Computed values

Measurements on bulk CdO (Fm-3m) find a smallest direct gap of 2.35 eV (295 K). HSE06 gives the zincblende CdO(110) surface (film 7.2 angstroms in thickness) a theoretical minimum direct band gap of 1.755 eV.

HSE06@PBE predicts that In4Se3S (space group Cm) has a theoretical minimum direct band gap of 0.999 eV.